First-principles data

formula  symmetry  case  theory  remark  highest-frequency Γ mode without LO–TO splitting [1/cm]
KAlSbH  R3m, rhombohedral  -  WC  without LO-TO splitting  1545
B19 VPt  -  uniaxial strain ∥ [001]: +1.5%  PBEsol  without LO-TO splitting  253
In3AlNSb3  Amm2, orthorhombic  sheared by +1.5% between the [010] and [001] axes  PBEsol  without LO-TO splitting  441
Nb5Ga  P2/m, monoclinic  uniaxial strain ∥ [100]: +1.5%  MACE-MPA-0 (machine-learned potential)  without LO-TO splitting  224
MoPt  Pmma  -1% uniaxial strain along [001]  PET-MAD-S 1.6 (machine-learned potential)  without LO-TO splitting  223
TiZrSe4  P-3m1, trigonal  -  rev-vdW-DF2  without LO-TO splitting  279
Cd2SnSSe2  P3m1  -  MACE-MPA-0 (machine-learned potential)  without LO-TO splitting  203
Mo2NbIr  P42/mmc, tetragonal  -  SevenNet-l3i5 (machine-learned potential)  without LO-TO splitting  297